{"compound": "N₄W₂Zr", "space_group": "Pbcn, orthorhombic", "method": "r2SCAN meta-GGA", "theoretical least direct gap [eV]": 1.14}
{"compound": "Ge₂Te₃", "space_group": "P3̄1m, trigonal", "method": "r²SCAN's bands fitted to HSE06's (with spin-orbit coupling)", "band gap of the bands used, in HSE06 with spin-orbit coupling, negative for an overlap [eV]": 0.70}